Computed values

HF2⁻-mediated cleavage of the Si–N bond in the Si-rich SiN_x cluster Si(SiH3)2(NH2)–NHSiH3 in aqueous solution, 3 extra explicit H2O, [etchant] = 1 M, associative pathway by LC-ωPBE-D3(BJ)/SMD//B3LYP-D4 (remark: this method missed its lab check) → Gibbs energy of the fourth intermediate relative to the separated reactants (adduct, 25 °C) 37.0 kJ/mol, Gibbs energy of the fifth transition state relative to the separated reactants (Si-N breaks, 25 °C) 40.5 kJ/mol, Gibbs energy of the product complex relative to the separated reactants (25 °C) -29.3 kJ/mol